a-In–Ga–Zn–O with cation ratio In:Ga:Zn = 3:2:1, O atom (bonded to 2 In and 2 Zn; to 3 In and 1 Zn without the defect; 2.80 Å from the defect) at interstitial H (charge -1; as a hydroxyl; nearest metals Ga at 2.3 Å, Zn at 2.6 Å, In at 2.7 Å, Ga at 2.7 Å and Ga at 3.0 Å) | DFT (r2SCAN) (remark: not checked against measurements; a learned potential made the glass; it may ionize in a larger cell; metals trap two of the electrons, and in HSE06 such forms are almost never as stable as charge +1; without the cell's charged background, about 0.2 eV higher per unit of positive charge; with the core hole its sign may differ) | initial-state O 1s core-level binding energy shift relative to the O average in the defect-free film -0.50 eV | initial-state oxygen 1s core-electron binding energy minus that of the same atom without the defect -0.89 eV
a-In–Ga–Zn–O with cation ratio In:Ga:Zn = 4:1:1, O atom (bonded to 4 In; 2.60 Å from the defect) at an O vacancy holding two H (charge +2; as one H on metal and a hydroxyl; the missing O was bonded to 4 In; nearest metals In at 2.1 Å, In at 2.3 Å, In at 2.5 Å, In at 2.6 Å and Ga at 3.3 Å) | DFT (r2SCAN) (remark: not checked against measurements; a learned potential made the glass; without the cell's charged background, about 0.2 eV higher per unit of positive charge; with the core hole its sign may differ) | initial-state O 1s core-level binding energy shift relative to the O average in the defect-free film 0.33 eV | initial-state oxygen 1s core-electron binding energy minus that of the same atom without the defect 0.39 eV
a-In–Ga–Zn–O with cation ratio In:Ga:Zn = 2:1:3, O atom (bonded to 2 In and 1 Ga; 2.73 Å from the defect) at an O vacancy (charge +2; the missing O was bonded to 3 In and 1 Ga; nearest metals In at 2.2 Å, In at 2.3 Å, In at 2.5 Å, Ga at 2.6 Å and Ga at 3.1 Å) | DFT (r2SCAN) (remark: not checked against measurements; a learned potential made the glass; without the cell's charged background, about 0.2 eV higher per unit of positive charge; with the core hole its sign may differ) | initial-state O 1s core-level binding energy shift relative to the O average in the defect-free film -0.16 eV | initial-state oxygen 1s core-electron binding energy minus that of the same atom without the defect 0.06 eV
amorphous Ga-Zn oxide (Ga:Zn = 1:5), O atom (bonded to 1 Ga and 3 Zn; 3.14 Å from the defect) at an O vacancy (charge 0; the missing O was bonded to 1 Ga and 3 Zn; nearest metals Zn at 1.6 Å, Ga at 1.6 Å, Zn at 2.4 Å, Zn at 2.4 Å and Ga at 3.2 Å) | DFT (r2SCAN) (remark: not checked against measurements; a learned potential made the glass; with the core hole its sign may differ) | initial-state O 1s core-level binding energy shift relative to the O average in the defect-free film 0.15 eV | initial-state oxygen 1s core-electron binding energy minus that of the same atom without the defect -0.16 eV
amorphous ternary oxide containing gallium and zinc in a mole ratio of 1 to 1, O atom (bonded to 1 Ga and 3 Zn; 2.28 Å from the defect) at interstitial H (charge -1; as H on metal; nearest metals Ga at 1.5 Å, Zn at 2.1 Å, Ga at 2.7 Å, Zn at 2.9 Å and Ga at 3.1 Å) | DFT (r2SCAN) (remark: not checked against measurements; a learned potential made the glass; usually not the lowest form at this charge; includes a lasting rearrangement of the glass; without the cell's charged background, about 0.2 eV higher per unit of positive charge; with the core hole its sign may differ) | initial-state O 1s core-level binding energy shift relative to the O average in the defect-free film 0.16 eV | initial-state oxygen 1s core-electron binding energy minus that of the same atom without the defect 0.06 eV
amorphous ternary oxide containing gallium and zinc in a mole ratio of 5 to 1, O atom (bonded to 2 Ga and 1 Zn; 3.58 Å from the defect) at interstitial H (charge +1; as a hydroxyl; nearest metals Ga at 2.4 Å, Ga at 2.4 Å, Ga at 2.8 Å, Zn at 2.9 Å and Ga at 3.0 Å) | DFT (r2SCAN) (remark: not checked against measurements; a learned potential made the glass; without the cell's charged background, about 0.2 eV higher per unit of positive charge; with the core hole its sign may differ) | initial-state O 1s core-level binding energy shift relative to the O average in the defect-free film 0.16 eV | initial-state oxygen 1s core-electron binding energy minus that of the same atom without the defect 0.16 eV
amorphous ternary oxide containing indium and gallium in a mole ratio of 1 to 2, O atom (bonded to 1 In and 3 Ga; to 1 In and 2 Ga without the defect; 2.77 Å from the defect) at interstitial H (charge -1; as a hydroxyl; nearest metals Ga at 2.4 Å, Ga at 2.6 Å, In at 2.6 Å, Ga at 2.7 Å and In at 3.0 Å) | DFT (r2SCAN) (remark: not checked against measurements; a learned potential made the glass; metals trap two of the electrons, and in HSE06 such forms are almost never as stable as charge +1; without the cell's charged background, about 0.2 eV higher per unit of positive charge; with the core hole its sign may differ) | initial-state O 1s core-level binding energy shift relative to the O average in the defect-free film 0.28 eV | initial-state oxygen 1s core-electron binding energy minus that of the same atom without the defect 0.07 eV
amorphous ternary oxide containing indium and zinc in a mole ratio of 2 to 1, O atom (bonded to 3 In and 1 Zn; 3.46 Å from the defect) at an O vacancy with one H 3.3 Å away (charge -1; as H on metal; the missing O was bonded to 3 In and 1 Zn; the metals nearest to the vacant site are In at 1.8 Å, In at 1.9 Å, In at 2.0 Å, In at 3.4 Å and In at 3.5 Å) | DFT (r2SCAN) (remark: not checked against measurements; a learned potential made the glass; metals trap two of the electrons, and in HSE06 such forms are almost never as stable as charge +1; without the cell's charged background, about 0.2 eV higher per unit of positive charge; with the core hole its sign may differ) | initial-state O 1s core-level binding energy shift relative to the O average in the defect-free film -0.23 eV | initial-state oxygen 1s core-electron binding energy minus that of the same atom without the defect 0.07 eV
amorphous In2O3, O atom (bonded to 3 In; to 4 In without the defect; 3.58 Å from the defect) at an O vacancy with one H 3.8 Å away (charge -1; as H on metal; the missing O was bonded to 3 In; the metals nearest to the vacant site are In at 1.8 Å, In at 1.9 Å, In at 2.2 Å, In at 3.5 Å and In at 3.5 Å) | DFT (r2SCAN) (remark: not checked against measurements; a learned potential made the glass; it may ionize in a larger cell; metals trap two of the electrons, and in HSE06 such forms are almost never as stable as charge +1; without the cell's charged background, about 0.2 eV higher per unit of positive charge; with the core hole its sign may differ) | initial-state O 1s core-level binding energy shift relative to the O average in the defect-free film -0.20 eV | initial-state oxygen 1s core-electron binding energy minus that of the same atom without the defect -0.26 eV
amorphous ternary oxide containing indium and gallium in a mole ratio of 2 to 1, O atom (bonded to 1 In and 2 Ga; 3.05 Å from the defect) at interstitial H (charge -1; as a hydroxyl; nearest metals Ga at 2.5 Å, In at 2.7 Å, In at 2.8 Å, In at 3.0 Å and In at 3.1 Å) | DFT (r2SCAN) (remark: not checked against measurements; a learned potential made the glass; it may ionize in a larger cell; metals trap two of the electrons, and in HSE06 such forms are almost never as stable as charge +1; includes a lasting rearrangement of the glass; without the cell's charged background, about 0.2 eV higher per unit of positive charge; with the core hole its sign may differ) | initial-state O 1s core-level binding energy shift relative to the O average in the defect-free film -0.15 eV | initial-state oxygen 1s core-electron binding energy minus that of the same atom without the defect -0.41 eV
a-In–Ga–Zn–O with cation ratio In:Ga:Zn = 5:1:3, O atom (bonded to 2 In and 2 Zn; 3.38 Å from the defect) at an O vacancy (charge +2; the missing O was bonded to 1 In, 1 Ga and 1 Zn; nearest metals Ga at 1.8 Å, Zn at 2.1 Å, In at 2.4 Å, Zn at 3.3 Å and In at 3.4 Å) | DFT (r2SCAN) (remark: not checked against measurements; a learned potential made the glass; without the cell's charged background, about 0.2 eV higher per unit of positive charge; with the core hole its sign may differ) | initial-state O 1s core-level binding energy shift relative to the O average in the defect-free film -0.02 eV | initial-state oxygen 1s core-electron binding energy minus that of the same atom without the defect -0.24 eV
amorphous ternary oxide containing gallium and zinc in a mole ratio of 1 to 2, O atom (bonded to 4 Zn; 3.85 Å from the defect) at interstitial H (charge -1; as a hydroxyl; nearest metals Zn at 2.5 Å, Ga at 2.5 Å, Zn at 2.6 Å, Zn at 2.7 Å and Zn at 3.0 Å) | DFT (r2SCAN) (remark: not checked against measurements; a learned potential made the glass; metals trap two of the electrons, and in HSE06 such forms are almost never as stable as charge +1; includes a lasting rearrangement of the glass; without the cell's charged background, about 0.2 eV higher per unit of positive charge; with the core hole its sign may differ) | initial-state O 1s core-level binding energy shift relative to the O average in the defect-free film 0.10 eV | initial-state oxygen 1s core-electron binding energy minus that of the same atom without the defect 0.45 eV
amorphous ternary oxide containing indium and gallium in a mole ratio of 3 to 1, O atom (bonded to 2 In and 1 Ga; 2.87 Å from the defect) at an O vacancy holding one H (charge +1; as H on metal; the missing O was bonded to 4 In; nearest metals In at 2.2 Å, In at 2.4 Å, In at 2.6 Å, In at 2.7 Å and Ga at 2.9 Å) | DFT (r2SCAN) (remark: not checked against measurements; a learned potential made the glass; without the cell's charged background, about 0.2 eV higher per unit of positive charge; with the core hole its sign may differ) | initial-state O 1s core-level binding energy shift relative to the O average in the defect-free film 0.41 eV | initial-state oxygen 1s core-electron binding energy minus that of the same atom without the defect 0.14 eV
amorphous In-Zn oxide (In:Zn = 5:1), O atom (bonded to 4 In; 3.90 Å from the defect) at interstitial H (charge -1; as a hydroxyl; nearest metals In at 2.7 Å, In at 2.7 Å, In at 2.9 Å, In at 3.3 Å and In at 3.3 Å) | DFT (r2SCAN) (remark: not checked against measurements; a learned potential made the glass; metals trap two of the electrons, and in HSE06 such forms are almost never as stable as charge +1; includes a lasting rearrangement of the glass; without the cell's charged background, about 0.2 eV higher per unit of positive charge; with the core hole its sign may differ) | initial-state O 1s core-level binding energy shift relative to the O average in the defect-free film 0.17 eV | initial-state oxygen 1s core-electron binding energy minus that of the same atom without the defect 0.08 eV
amorphous ternary oxide containing gallium and zinc in a mole ratio of 2 to 1, O atom (of a hydroxyl; neighbours Zn at 2.03 Å (which has 4 O), Ga at 2.09 Å (5 O), Zn at 2.09 Å (4 O); H at 0.973 Å; 0.97 Å from the defect) at interstitial H (charge +1; as a hydroxyl; nearest metals Ga at 2.3 Å, Zn at 2.5 Å, Zn at 2.5 Å, Ga at 2.9 Å and Ga at 3.1 Å) | DFT (r2SCAN) (remark: not checked against measurements; a learned potential made the glass; without the cell's charged background, about 0.2 eV higher per unit of positive charge; with the core hole its sign may differ) | initial-state O 1s core-level binding energy shift relative to the O average in the defect-free film 1.35 eV | initial-state oxygen 1s core-electron binding energy minus that of the same atom without the defect 2.11 eV
amorphous ternary oxide containing indium and zinc in a mole ratio of 1 to 2, O atom (bonded to 1 In and 3 Zn; 3.38 Å from the defect) at interstitial H (charge -1; as H on metal; nearest metals Zn at 1.8 Å, In at 2.0 Å, In at 2.1 Å, Zn at 2.9 Å and Zn at 2.9 Å) | DFT (r2SCAN) (remark: not checked against measurements; a learned potential made the glass; usually not the lowest form at this charge; includes a lasting rearrangement of the glass; without the cell's charged background, about 0.2 eV higher per unit of positive charge; with the core hole its sign may differ) | initial-state O 1s core-level binding energy shift relative to the O average in the defect-free film -0.03 eV | initial-state oxygen 1s core-electron binding energy minus that of the same atom without the defect 0.13 eV